Calculated properties

chalcopyrite CdSiAs$_2$ | PET-OMAD-S (machine-learned potential) | VRH shear modulus G: 31.25 GPa | aggregate Young's modulus Y (VRH): 80.82 GPa | stiffness matrix element C11: 96.35 GPa | stiffness matrix element C12: 51.99 GPa | stiffness matrix element C13: 51.08 GPa | stiffness matrix element C33: 86.50 GPa
CaCd$_3$O$_4$ [Pmmm] | HSEsol | theoretical bandgap: 1.56 eV
Sr$_4$B$_2$O$_6$BrCl [P3m1] | DFT-PBEsol | enthalpy of formation: -2.84 eV per atom
GaBP$_2$ [P3m1], uniaxially strained by +2% along [1$\bar{1}$00] | M06-SX | theoretical E$_g$ (direct): 1.673 eV
Mo5NbRh2 [P-4m2] | DFT-r2SCAN | density: 10.42 g/cm^3 | average nearest-neighbour interatomic distance: 2.554 Å | lattice parameter a: 4.978 Å | unit-cell edge length c: 5.008 Å | average nearest-neighbor distance at the 14-coordinate Mo site: 2.899 Å
W$_2$IrPt [I4/mmm] | r2SCAN+SOC | enthalpy of formation: -0.23 eV per atom
ZnCd$_4$S$_2$Se$_3$ [R3m], -2% isotropic strain within the (0001) plane | DFT-PBEsol (remark: without LO-TO splitting) | ω$_{max}$(Γ): 299 cm-1
Ta$_3$Ti$_2$W [Cmmm] | DFT-HSE06 | N(E) within ~0.2 eV of E$_F$: 0.920 states/eV per atom | VRH shear modulus G: 70.33 GPa | aggregate Young's modulus Y (VRH): 186.8 GPa | Poisson's ratio (Voigt–Reuss–Hill average): 0.328 | polycrystalline longitudinal sound velocity: 4.575 km s⁻¹ | S-wave velocity of the polycrystalline material: 2.316 km s⁻¹
ScSbO4 [Cmmm], -3% biaxial strain in the (010) plane | r2SCAN0 | theoretical E$_g$ (direct): 5.235 eV
V$_3$Ni$_2$ [I4/mmm], uniaxially strained by -1% along [001] | r2SCAN+rVV10 | mean atomic volume: 11.8 Å3/atom
BeCd$_4$SeTe$_4$ [R3m] | DFT-r2SCAN | harmonic mean of the directional hole effective masses: 0.276 m0
Al$_2$Ga$_2$S$_5$Se [C2] | DFT-r2SCAN | enthalpy of formation: -0.89 eV per atom
InAlCl$_6$ [C2], +0.5% isotropic strain within the (001) plane | M06-SX | theoretical E$_g$ (direct): 5.781 eV
In$_5$AlN$_6$ [P3m1] | optB88-vdW (remark: doubtful: it includes the strain energy of another functional's geometry) | enthalpy of formation: -0.35 eV per atom
In$_2$ScAl$_2$N$_5$ [R3m] | DFT-PBEsol | bulk modulus B: 158 GPa
Sc$_2$In$_2$AlN$_5$ [R3m], at p = 2 GPa | DFT-r2SCAN | lowest optical-branch frequency at the BZ center (negative for an imaginary mode): 87.78 cm-1 | orientationally averaged electronic relative permittivity ε$_r$,∞: 7.592 | directionally averaged long-wavelength refractive index: 2.755 | signed birefringence (n$_ε$ − n$_ω$): -0.029